Simulation summary

When CsBePuS3 in P2_1/m is calculated with r2SCAN+rVV10, the hole effective mass along b is 2.0 m_e.
When Rb6Si2O7 in P21/c is calculated with DFT-r2SCAN, the mh* (6° from c) is 3.5 m_e, the hole effective mass along b is 4.4 m_e and the hole eff. mass (6° from bc-plane normal) is 14 m_e.
When Cs2CN2 in Immm is calculated with r2SCAN+rVV10, the hole effective mass along b is 1.3 m_e, the hole effective mass along the c axis is 2.1 m_e and the effective hole mass parallel to a is 3.1 m_e.
We ran r2SCAN+rVV10 on C14H20N2O3S in P-1 and found that its mh* (13° from c) is 11 m_e.
When Ba2ZnNpS5 in Cmc2_1 is calculated with r2SCAN+rVV10, the effective hole mass parallel to a is 1.7 m_e, the hole effective mass along the c axis is 4.8 m_e and the hole effective mass along b is 14 m_e.
We ran r2SCAN+U on FeSb3(PO4)4 in Pm and found that its hole effective mass along b is 0.58 m_e, its hole mass 2° off the a-axis is 4.1 m_e and its m* of holes at 2° from the normal to (001) is 44 m_e.
When MgH2F6 in C2/c is calculated with DFT-r2SCAN, the hole mass 8° off the a-axis is 20 m_e.
When Sr2BeO3 in Cmce is calculated with DFT-r2SCAN, the effective hole mass parallel to a is 1.1 m_e, the hole effective mass along b is 3.4 m_e and the hole effective mass along the c axis is 6.9 m_e.
We ran r2SCAN+rVV10 on RbCrP2Se6S in C2 and found that its hole effective mass along [101] is 1.1 m_e, its m*h (18° off [10−1]) is 7.3 m_e and its hole effective mass along b is 32 m_e.
We ran DFT-r2SCAN on ScGa2AlO6 in C2/c and found that its hole effective mass along [10−1] is 1.1 m_e, its m* of holes at 26° from the normal to (001) is 4.8 m_e and its hole effective mass along b is 6.6 m_e.
When Na2TbDyTe4 in P2/m is calculated with r2SCAN+rVV10, the effective hole mass parallel to a is 0.37 m_e, the hole effective mass along b is 0.39 m_e and the mh* (⊥ ab plane) is 2.3 m_e.
We ran r2SCAN+rVV10 on C13H16FN5O2S2 in P-1 and found that its hole eff. mass (17° from bc-plane normal) is 12 m_e and its hole effective mass at 3° from the b axis is 27 m_e.